Calculations on the CH₃ adsorbate on the CoAl(110) slab with mixed Al–Co termination and a pre-existing Al adlayer of 14.3 atoms/nm² (slab cell with a surface area of 0.91 nm²) with rev-vdW-DF2 yield a q_Bader(ads) of -0.71 e, an adsorbate-induced work function change of 0.26 eV and a wavenumber of the stiffest harmonic adsorbate mode of 3014 cm-1.

Calculations on SiH₃SiH₂ adsorbed on Rh(111) precovered with 2.5 Me-amd per nm² (1.57 nm² cell, Me-amd: N,N'-dimethylacetamidinate) with rev-vdW-DF2 (remark: an adsorbate has partly split) yield a q_Bader(ads) of 1.26 e, an adsorbate-induced work function change of 0.02 eV and a wavenumber of the stiffest harmonic adsorbate mode of 2055 cm-1.

With rev-vdW-DF2, we obtain for OH/HfSi(210) (Si termination, lattice parameters b < c < a) a q_Bader(ads) of -0.61 e, a Δφ on adsorption at 1.07 nm² per adsorbate of -0.10 eV and a wavenumber of the stiffest harmonic adsorbate mode of 3806 cm-1.

Calculations on NH₂NH(ad) on an Ir(111) slab preloaded with 1.9 C5H4Et groups per nm² (slab cell with a surface area of 1.61 nm²) with rev-vdW-DF2 yield a q_Bader(ads) of -0.18 e, an adsorbate-induced work function change of -0.34 eV and a wavenumber of the stiffest harmonic adsorbate mode of 3349 cm-1.

With rev-vdW-DF2, we obtain for CHNHC on Co/Si-terminated CoSi₂(110) a q_Bader(ads) of -1.85 e, a Δφ on adsorption at 1.21 nm² per adsorbate of -0.35 eV and a wavenumber of the stiffest harmonic adsorbate mode of 3226 cm-1.

Calculations on Al(CH3)2 adsorbed on Al-terminated θ-CuAl2(001) precovered with 1.1 iPr-amd per nm² (1.83 nm² cell, iPr-amd: N,N'-diisopropylacetamidinate) with rev-vdW-DF2 yield a q_Bader(ads) of 0.23 e, an adsorbate-induced work function change of 0.10 eV and a wavenumber of the stiffest harmonic adsorbate mode of 2997 cm-1.

With rev-vdW-DF2, we obtain for SiH₃SiHSiH₃ adsorbed on the silicon-terminated (112) face of tetragonal MoSi₂ already covered with 5.6 iodine atoms per square nanometer (slab cell with a surface area of 1.24 nm²) (remark: the surface itself rearranges; the layer rearranges into a higher form than its reference, and a lower one may exist; the search may have missed a lower arrangement of the layer) a q_Bader(ads) of 0.05 e, an adsorbate-induced work function change of -0.09 eV and a wavenumber of the stiffest harmonic adsorbate mode of 2170 cm-1.

With rev-vdW-DF2, we obtain for CH2CCH2 adsorbed on Ni-terminated δ-Ni2Si(100) (axes b < a < c) precovered with 1.9 Cl per nm² (1.05 nm² cell) (remark: the layer rearranges into a higher form than its reference, and a lower one may exist) a q_Bader(ads) of -0.26 e, an adsorbate-induced work function change of -0.56 eV and a wavenumber of the stiffest harmonic adsorbate mode of 3073 cm-1.

With rev-vdW-DF2, we obtain for Mo(PhEt)2 adsorbed on Mo(321) precovered with 9.0 NH per nm² (1.67 nm² cell, PhEt: ethylbenzene) (remark: the search may have missed a lower arrangement of the layer) a q_Bader(ads) of -0.01 e, an adsorbate-induced work function change of -0.16 eV and a wavenumber of the stiffest harmonic adsorbate mode of 3076 cm-1.

Calculations on TaF₅ adsorbed on an aluminum-terminated Al₃Ta(110) slab precovered with 17.9 tantalum atoms per nm² (slab cell with a surface area of 1.4 nm²) with rev-vdW-DF2 (remark: an adsorbed state may be short-lived; it may split as it lands) yield a q_Bader(ads) of -2.06 e, an adsorbate-induced work function change of 0.11 eV and a wavenumber of the stiffest harmonic adsorbate mode of 431 cm-1.

Calculations on C₂H₅-precovered Ru(0001) (4.9 C₂H₅ per nm²) with adsorbed O₃ (slab cell with a surface area of 1.02 nm²) with rev-vdW-DF2 (remark: includes a transfer of charge that depends on the cell, and is probably overstated; an adsorbed state may be short-lived; only a state on top of the layer, and a chemisorbed one may have been missed; it may split as it lands; the layer has a lower arrangement that the search missed; the search may have missed a lower arrangement of the layer) yield a q_Bader(ads) of -0.66 e, an adsorbate-induced work function change of 1.03 eV and a wavenumber of the stiffest harmonic adsorbate mode of 971 cm-1.

With rev-vdW-DF2, we obtain for Al(CH3)2 adsorbed on Al/Rh-terminated RhAl(110) precovered with 11.9 F per nm² (1.01 nm² cell) (remark: the surface itself rearranges; the layer rearranges into a lower form than its reference; an adsorbed state may be short-lived; the layer has a lower arrangement that the search missed; may include a further rebuilding of the surface) a q_Bader(ads) of 0.95 e, an adsorbate-induced work function change of -0.61 eV and a wavenumber of the stiffest harmonic adsorbate mode of 3016 cm-1.

With r²SCAN+rVV10, we obtain for SiH2(NEt2)2 adsorbed on α-cristobalite SiO2(101) with 4.9 F per nm² (molecular adsorption, coverage 0.61 nm⁻²) a total Bader charge summed over the adsorbate atoms, net of nuclear charge of 0.05 e and an adsorption-induced vacuum level shift of -0.33 eV.

With rev-vdW-DF2, we obtain for Ni(EtCp)2 adsorbed on Ni/Si-terminated NiSi(111) precovered with 2.6 H per nm² (slab cell with a surface area of 1.54 nm²) a q_Bader(ads) of -0.92 e, an adsorbate-induced work function change of -0.59 eV and a wavenumber of the stiffest harmonic adsorbate mode of 3152 cm-1.

Calculations on Rh(CH₂CHCH₂)(CO) on the Si-terminated RhSi(011) surface (MnP type, axes b < a < c) with a precoverage of 6.3 Cl per nm² (slab cell with a surface area of 1.58 nm²) with rev-vdW-DF2 yield a q_Bader(ads) of -0.15 e, an adsorbate-induced work function change of -0.38 eV and a wavenumber of the stiffest harmonic adsorbate mode of 3162 cm-1.

Calculations on BCl₃ on fluorinated bixbyite In₂O₃(111) (10.1 F/nm²) (molecular adsorption, coverage 0.56 nm⁻²) with r²SCAN+rVV10 (remark: one of several forms of this termination; a bond of the surface opens) yield a total Bader charge summed over the adsorbate atoms, net of nuclear charge of 0.18 e and an adsorption-induced vacuum level shift of 0.07 eV.